Formula; Space group; Case; Theory; Remark; Result; experimental value
Nb2 S5 Se3 V2; P3m1, no. 156; under 3 GPa pressure; r2SCAN+D3(BJ); -; "average DOS within approximately ±0.4 eV of the Fermi level 0.540 states/eV per atom; near-E_F spin polarization 45.83 %; maximum spin magnetic moment on a single atom 1.277 μB"; -
Al1 Mn1; P4/mmm, no. 123; -; WC; not the ground state; "average DOS within approximately ±0.4 eV of the Fermi level 1.366 states/eV per atom; maximum spin magnetic moment on a single atom 1.574 μB"; Al1 Mn1 (τ, P4/mmm): ordered moment = 1.94 μB (for Mn)